{"formula": "amorphous Si₃N₄ surface with 4.3 NH₂ nm⁻² and 4.3 NH nm⁻²", "case": "reaction N-H* + HfCp(NMe2)3 → N-Hf(C5H5)(NMe2)2* + HNMe2 (HfCp(NMe2)3 = (cyclopentadienyl)tris(dimethylamido)hafnium) at a full inhibitor layer of octylphosphonic acid (bound by OctPO3H2 + NH2* → PC8H18O3* + NH3; 4.3 per nm²), less one molecule per cell,, surface cell area 1.16 nm²", "xc": "optB88-vdW//r2SCAN+rVV10", "remark": "not checked against measurements; from a constrained structure, not a true saddle; its edge-sharing tetrahedra may be unusually reactive; one patch of a glass that a learned potential made; the reference layer relaxed to a lower form; the slab has a lower form", "E_TS relative to the separated reactants [eV]": 5.69, "activation barrier relative to the adsorbed state [eV]": 6.66, "shift of the transition-state energy by the inhibitor, inhibited less uninhibited surface, each at its best site [eV]": 6.30}
{"formula": "methylated amorphous SiO₂ with 2.8 × 10¹⁴ Si-CH₃/cm² and 1.4 × 10¹⁴ OH/cm² (SiOCH model)", "case": "reaction O-[C3H9Si]* + AlH3(NMe3) → O-AlH2(NMe3)* + [C3H9Si]H (AlH3(NMe3) = trihydrido(trimethylamine)aluminium) at a full inhibitor layer of (dimethylamino)trimethylsilane (bound by SiMe3(NMe2) + H* → SiC3H9* + C2H7N; 0.7 per nm²), surface cell area 1.45 nm²", "xc": "r2SCAN+rVV10", "remark": "not checked against measurements; an unconfirmed saddle; one patch of a glass that a learned potential made; the slab may have a lower form", "E_TS relative to the separated reactants [eV]": 0.28, "activation barrier relative to the adsorbed state [eV]": 0.80}
{"formula": "native oxide of molybdenum, modeled as amorphous MoO₃ with 4.1 OH per nm²", "case": "reaction RuCp2 → Ru(C5H5)* + C5H5* (RuCp2 = bis(cyclopentadienyl)ruthenium), surface cell area 1.46 nm²", "xc": "optB88-vdW//r2SCAN+rVV10", "remark": "r2SCAN+rVV10 missed its lab check on barriers; a higher saddle may lie on the way; a lower path may exist; one patch of a glass that a learned potential made; the path was followed in a higher electronic state; the saddle covers only part of the step", "E_TS relative to the separated reactants [eV]": 1.43}
{"formula": "clean Cu(111)", "case": "reaction HfCp2Me2 → Hf(C5H5)2Me* + Me* (HfCp2Me2 = bis(cyclopentadienyl)dimethylhafnium) at a full inhibitor layer of acetic acid (bound by AcOH → C2H3O2* + ½ H2; 6.7 per nm²), less one molecule per cell,, surface cell area 1.48 nm²", "xc": "r2SCAN+rVV10", "remark": "not checked against measurements; an unconfirmed saddle; the inhibitors move aside, over an unknown barrier", "E_TS relative to the separated reactants [eV]": 0.93, "activation barrier relative to the adsorbed state [eV]": 1.52, "shift of the transition-state energy by the inhibitor, inhibited less uninhibited surface, each at its best site [eV]": 1.29}
{"formula": "clean Mo(110)", "case": "reaction MoF6 → MoF5* + F* at a full inhibitor layer of butanal (bound by butanal → C4H7O* + ½ H2; 5.9 per nm²), surface cell area 1.54 nm²", "xc": "r2SCAN+rVV10", "remark": "not checked against measurements; from a constrained structure, not a true saddle; the inhibitors move aside, over an unknown barrier; the top may be a constrained point on the way into the layer", "E_TS relative to the separated reactants [eV]": -0.26, "shift of the transition-state energy by the inhibitor, inhibited less uninhibited surface, each at its best site [eV]": 3.12}
{"formula": "hydroxylated monoclinic HfO2(-111), with 2.3 terminal OH and 2.3 bridging OH per nm²", "case": "reaction O-[C3H9Si]* + Ru(EtCp)2 → O-Ru(EtCp)* + [C3H9Si]EtCp (Ru(EtCp)2 = bis(ethylcyclopentadienyl)ruthenium) at a full inhibitor layer of (dimethylamino)trimethylsilane (bound by SiMe3(NMe2) + H* → SiC3H9* + C2H7N; 3.1 per nm²), less one molecule per cell,, 1.31 nm² cell", "xc": "optB88-vdW//r2SCAN+rVV10", "remark": "not checked against measurements; from a constrained structure, not a true saddle; the reference layer relaxed to a lower form", "E_TS relative to the separated reactants [eV]": 3.54, "activation barrier relative to the adsorbed state [eV]": 4.37}
{"formula": "pristine (100) surface of TiN", "case": "reaction Mo(CO)6 → Mo(CO)5* + CO* at a full inhibitor layer of trimethoxy(phenyl)silane (bound by SiPh(OMe)3 → SiC8H11O2* + CH3O*; 1.1 per nm²), surface cell area 1.78 nm²", "xc": "rev-vdW-DF2//r2SCAN+rVV10", "remark": "not checked against measurements; from a constrained structure, not a true saddle", "E_TS relative to the separated reactants [eV]": -0.83, "shift of the transition-state energy by the inhibitor, inhibited less uninhibited surface, each at its best site [eV]": -0.26}
{"formula": "bare CoSi₂(111) slab with a Si-Co-Si top trilayer", "case": "reaction [C5H14NSi]* + Ru(tmm)(CO)3 → [C5H14NSi]Ru(tmm)(CO)2* + CO (Ru(tmm)(CO)3 = tricarbonyl(trimethylenemethane)ruthenium) at a full inhibitor layer of (dimethylamino)trimethylsilane (bound by SiMe3(NMe2) → SiC5H14N* + H*; 2.7 per nm²), less one molecule per cell,, surface cell area 1.10 nm²", "xc": "rev-vdW-DF2//r2SCAN+rVV10", "remark": "not checked against measurements; from a constrained structure, not a true saddle", "E_TS relative to the separated reactants [eV]": 2.25, "activation barrier relative to the adsorbed state [eV]": 2.90}
{"formula": "bare c-TaN(100) (distorted)", "case": "reaction [C4H9O3P]H* + HfCl4 → [C4H9O3P]HfCl3* + HCl at a full inhibitor layer of butylphosphonic acid (bound by BuPO3H2 → PC4H10O3* + ½ H2; 5.2 per nm²), surface cell area 1.54 nm²", "xc": "optB88-vdW//r2SCAN+rVV10", "remark": "not checked against measurements; a higher saddle may lie on the way; from a constrained structure, not a true saddle; the ideal slab's distortion is peculiar to this cell", "E_TS relative to the separated reactants [eV]": 1.97, "activation barrier relative to the adsorbed state [eV]": 2.59}
{"formula": "clean NiSi(010) (Pnma setting, b the shortest axis)", "case": "reaction Ru(EtCp)2 → C14H17Ru* + H* (by C-H scission; Ru(EtCp)2 = bis(ethylcyclopentadienyl)ruthenium) at a full inhibitor layer of aniline (bound by aniline → C6H6N* + H*; 2.7 per nm²), surface cell area 1.13 nm²", "xc": "rev-vdW-DF2//r2SCAN+rVV10", "remark": "not checked against measurements; from a constrained structure, not a true saddle; the slab has a lower form; the top may be a constrained point on the way into the layer", "E_TS relative to the separated reactants [eV]": 0.93, "shift of the transition-state energy by the inhibitor, inhibited less uninhibited surface, each at its best site [eV]": 1.97}
{"formula": "clean Ru(0001)", "case": "reaction Hf(NMe2)4 → C8H23HfN4* + H* (by C-H scission; Hf(NMe2)4 = tetrakis(dimethylamido)hafnium) at a full inhibitor layer of diethyl disulfide (bound by Et2S2 → 2 C2H5S*; 2.5 per nm²), less one molecule per cell,, surface cell area 1.57 nm²", "xc": "optB88-vdW//r2SCAN+rVV10", "remark": "not checked against measurements; an unconfirmed saddle", "E_TS relative to the separated reactants [eV]": -0.54, "activation barrier relative to the adsorbed state [eV]": 0.61, "shift of the transition-state energy by the inhibitor, inhibited less uninhibited surface, each at its best site [eV]": 2.19}
{"formula": "clean W(110)", "case": "reaction MoO2Br2 → MoO2Br* + Br* at a full inhibitor layer of (dimethylamino)trimethylsilane (bound by SiMe3(NMe2) → SiC5H14N* + ½ H2; 2.0 per nm²), less one molecule per cell,, surface cell area 1.48 nm²", "xc": "r2SCAN+rVV10", "remark": "not checked against measurements", "E_TS relative to the separated reactants [eV]": -5.31, "shift of the transition-state energy by the inhibitor, inhibited less uninhibited surface, each at its best site [eV]": 0.24, "E(adsorbed products) − E(separated reactants) [eV]": -5.70}